Computed values

formula & case & functional & remark & ETS − E(separated reactants) [eV] & activation barrier from the adsorbed state [eV] \\
\hline
a-HfO2 with a surface OH coverage of 6.7 per nm² & reaction [C8H17O3P]H* + HfCp(NMe2)3 → [C8H17O3P]Hf(C5H5)(NMe2)2* + HNMe2 (HfCp(NMe2)3 = (cyclopentadienyl)tris(dimethylamido)hafnium) at a full inhibitor layer of octylphosphonic acid (bound by OctPO3H2 + OH* → PC8H17O3* + H* + H2O; 5.0 per nm²), less one molecule per cell,, supercell area of 1.19 nm² & ωB97M-V//r²SCAN+rVV10 & not checked against measurements; from a constrained structure, not a true saddle; one patch of a glass that a learned potential made; the reference layer relaxed to a lower form & 3.47 & 4.34 \\